Calculated properties

| crystal | space group | system | functional | remark | result |
|---|---|---|---|---|---|
| an adatom of H on free-standing monolayer SnS (puckered) | - | - | HSE | - | lowest-energy charge state for a mid-gap Fermi level 1 e; stable charge state, max. 1 e; most negative stable charge state -1 e |
| first intermediate in the aqueous cleavage of the Ge-O bond of GeCl2(OH)-OGeH3 (a cluster model of GeO2) by water | - | 3 further explicit waters, in pure water, associative path; at this point: adduct | B3LYP-D4/C-PCM | - | Ge–O distance to the leaving group 1.778 Å |
| gas-phase reaction Si(CH3)3(OCH(CH2N(CH3)2)(CH3)) → CH3N(CH3)CH2CHCH2 + Si(CH3)3(OH) | - | - | PBE0-D3(BJ) | - | size of the transition state's single imaginary frequency 1868 cm^-1; C–H distance in the transition state, breaking bond 1.353 Å; C–O distance in the transition state, breaking bond 1.972 Å; transition-state O–H distance for the bond being formed 1.287 Å |
| monoclinic (P21/c) Hf0.5Zr0.5O2 with Al on 6.25% of the cation sites, Sc on 6.25% of the cation sites and compensating vacancies on 3.12% of the O sites | - | stress-free, one quasi-random Hf14Zr14Al2Sc2O62 cell | HSE | not checked against measurements | calculated bandgap energy (counting any defect levels) 5.30 eV |
| ZnInGaO4 | R3m | Cr on Ga's site | r²SCAN with HSE06 band edges | this method missed its lab check on levels | E$_{ZPL}$ (hole capture, initial charge 0) 1.96 eV; structural relaxation energy after a defect of charge 0 captures a hole 0.96 eV; mean phonon energy of the q → q + 1 hole-capture transition with q = 0 67 meV; S (Huang–Rhys, lower bound) for h⁺ capture at q = 0 14.4; classical activation energy for non-radiative capture of a hole by the defect with charge 0 0.26 eV; FWHM at 300 K of the luminescence from hole capture by a centre of charge 0 0.64 eV |
| nitrided SiO$_{2}$/4H-SiC (polar faces) | - | O vacancy (charge 0; 3.0 Å into the amorphous SiO2 from the interface at the Si face (0001) of 4H-SiC; nearest its centre are Si at 1.4 Å, Si at 1.5 Å and O at 1.9 Å) in a stack | PBEsol on HSE06 geometries | atoms' shifts narrowly missed their lab check; one small model of the interface | initial-state N 1s binding energy shift due to the defect, for a single atom 2.6 Å from the defect centre -0.03 eV; defect-induced N 1s XPS binding energy shift in the initial-state approximation, averaged over 2 atoms located 2.7 Å from the center of the defect -0.15 eV; defect-induced Si 2p core-level binding energy shift (initial-state approximation, single atom at 2.7 Å from the defect centre, lower-valued of 2 groups there) -0.08 eV; defect-induced Si 2p BE shift without final-state effects (one atom 2.7 Å from the defect center, higher signed value of the 2 site types there) -0.01 eV; initial-state O 1s binding energy shift due to the defect, for a single atom 2.7 Å from the defect centre 0.14 eV; initial-state Si 2p binding energy shift due to the defect, for a single atom 2.9 Å from the defect centre -0.10 eV |
| Si | - | Se-vacancy complex (V$_\text{Si}$–Se$_\text{Si}$), charge +1, spin 1/2, about Cs symmetry, nucleus: Si with 3 Si at 2.34 Å, with the most spin | HSE | - | atomic spin population (Voronoi partitioning) 0.539 electrons; N$_{s}$↑ − N$_{s}$↓ in the atom's PAW sphere 0.036 electrons; p-projected spin magnetization within the atom's PAW sphere 0.179 electrons; d-orbital spin population in the atom's PAW sphere -0.002 electrons |
| excess Li atom dissolved in OSG (SiCOH) with 1 methyl : 3 Si | - | charge +1, Fermi level at mid-gap, mean over cells' lowest sites | DD-PBE0 on r²SCAN geometries | not checked against measurements; the glass is a bond-switching model | dissolution energy with respect to a free Li atom -3.58 eV |
| HCHO_ads → HCO_ads + H_ads on silicon-terminated NiSi$_{2}$(111) | - | - | harmonic transition-state theory on RPBE//rev-vdW-DF2 | - | base-10 logarithm of the forward reaction rate constant in s⁻¹ at 200 °C -1.0; base-10 logarithm of the forward reaction rate constant in s⁻¹ at 300 °C 1.4; base-10 logarithm of the forward reaction rate constant in s⁻¹ at 400 °C 3.1; log10 of the backward rate constant in site⁻¹ s⁻¹ at 300 °C and unit coverages 6.0; log10 of the fraction of gas-phase collisions with the surface that lead to reaction at 300 °C -8.6 |
| aqueous [Cu(C4H13N3)(H2O)]⁺ | - | roughly tetrahedral, singlet, ligand bound by 3 amine N; ligand, in any protonation state: diethylenetriamine | B3LYP-D4/C-PCM with no outer waters | - | shortest bond length from Cu to the ligand's amine N 2.046 Å; longest bond length from Cu to the ligand's amine N 2.293 Å; Cu–O(water) bond distance 2.253 Å |
| Al$_{2}$O$_{3}$ on (0001) Al$_{0.25}$Ga$_{0.75}$N | - | Ga atom (bonded to 4 N at 1.95 to 1.97 Å; 1.6 Å into the Al0.25Ga0.75N from the interface at the N face (000-1) of Al0.25Ga0.75N) in a stack | HSE06 ΔSCF | atoms' shifts narrowly missed their lab check; one small model of the interface; the glass has partly ordered | Ga 2p binding energy shift relative to the average inside the Al$_{0.25}$Ga$_{0.75}$N layer 0.07 eV |
| the gas-phase dissociative electron attachment e⁻ + CF3CHFCHF2 → CF3CHF + CHF2⁻ | - | parent molecule: 1,1,1,2,3,3-hexafluoropropane | B2GP-PLYP-D3(BJ)//ωB97X-D3(BJ) | not checked against measurements | thermodynamic energy threshold E$_{thr}$ at 0 K 3.18 eV |
| BH on the (211) surface of iridium | - | - | r²SCAN+rVV10//rev-vdW-DF2 | the same calculation in rev-vdW-DF2 missed its lab check | E$_{form}$ using BH$_{3}$ gas and H$_{2}$ gas as references -2.78 eV |
| acetylacetone (enol) adsorbed on bare cubic TaN(100), distorted | - | coverage 0.65 per nm², intact | rev-vdW-DF2 | the same calculation in r2SCAN+rVV10 missed its lab check; the thin slab distorts; the surface is metastable, as it has a lower form; at best metastable, as a reacted form is lower in r2SCAN+rVV10 | E$_{slab}$+ads − E$_{slab}$ − E$_{ads}$,free -2.99 eV |
| reaction Ni(Me-amd)* + H* → Ni* + HMe-amd* on Ni-terminated δ-Ni2Si(100) (axes b < a < c) | - | HMe-amd: N,N'-dimethylacetamidine, Me-amd: N,N'-dimethylacetamidinate | optB88-vdW//rev-vdW-DF2 | this method puts whole depositions too far uphill | reaction energy with each species adsorbed separately -0.04 eV |
| OSG (SiCOH) with one methyl group per Si atom (modeled as Si$_{22}$C$_{22}$O$_{33}$H$_{66}$) | - | one N2 molecule, at one cell's lowest site, centred 2.64 Å from the nearest atom of the undisturbed glass, closest contact N to H 2.56 Å | r²SCAN+rVV10 | not checked against measurements; the glass is a bond-switching model | solution energy (relative to the free gas, negative if bound) -0.23 eV; zero-point energy correction to the solution energy 0.03 eV |